First-principles data

compound & symmetry & system & method & remark & result & lab value \\
\hline
chromium molybdenum nitride CrMoN2 & P-3m1 & -2.25% biaxial strain in the (11-20) plane, other dimensions held & MACE-MPA-0 (machine-learned potential) & - & energy relative to the unstrained cell 30.77 meV/atom; mean in-plane stress, positive in tension -24.89 GPa & - \\
GeC7 & P-43m & - & HSEsol & - & calculated smallest direct gap 3.435 eV & - \\
ordered ZnSi0.5Ge0.5Sb2 & Pc & - & r²SCAN & - & density 5.321 g/cm³; mean distance to the nearest neighbour 2.607 Å; lattice constant a 7.064 Å; lattice constant b 7.393 Å; lattice constant c 11.12 Å; β of the conventional cell 129.4 ° & - \\
intermetallic FeCoPtNi & Pmmm & - & PBEsol & - & volume 11.9 Å³/atom & - \\
AlSb (aluminum antimonide) & F-43m & -1% uniaxial strain along [111] & PBE & - & calculated smallest direct gap 1.235 eV & unstrained AlSb (F-43m): smallest direct gap 2.21 eV (298 K) \\
graphite (carbon) & P63/mmc & +1% biaxial strain in the (0001) plane & r2SCAN+rVV10 & doubtful & lowest optical phonon at the zone centre (negative if imaginary) 39.21 cm⁻¹ & - \\
ordered In0.75Ga0.25P0.25As0.75 & Pmm2 & - & PBE0 & doubtful: the run may have ended in a false, metastable or unconverged electronic or spin state & calculated band gap 0.34 eV & - \\
TaS2 & - & sheet, +1.5% biaxial strain in its plane & PBEsol & without LO-TO splitting & top optical phonon 389 cm-1 & - \\